Calculated properties

TiTaN in P3m1, trigonal
functional: HSE
DOS within ~0.4 eV of EF: 0.196 states/eV per atom